Simulation summary

surface reaction CH₂C_ads → CH₂_ads + C_ads at the Si/Ti-terminated (0001) surface of Ti₅Si₃ / harmonic transition-state theory on r2SCAN+rVV10//rev-vdW-DF2 (remark: the same calculation in rev-vdW-DF2 missed its lab check on barriers; run without spin, with rev-vdW-DF2's change with spin added; the program warned about an electronic state; an adsorbed atom has sunk below the surface) / 200 °C forward rate constant, log10(k/s⁻¹) 11.7 / 300 °C forward rate constant, log10(k/s⁻¹) 12.0 / 400 °C forward rate constant, log10(k/s⁻¹) 12.2 / 300 °C reverse rate constant per site at unit coverages, log10(k/s⁻¹) -12.2
dissociation of adsorbed TaBr₅ into adsorbed TaBr₄ and Br on the H-covered, Si-terminated TaSi₂(10-12) surface (13.8 H nm⁻²), in-plane cell area 1.53 nm² / harmonic transition-state theory on RPBE//rev-vdW-DF2 (remark: it may split as it lands; may be too fast, as any rise to the separated fragments isn't counted; the reactant is unbound in this method, so this means little) / 200 °C forward rate constant, log10(k/s⁻¹) 5.4 / 300 °C forward rate constant, log10(k/s⁻¹) 6.6 / 400 °C forward rate constant, log10(k/s⁻¹) 7.5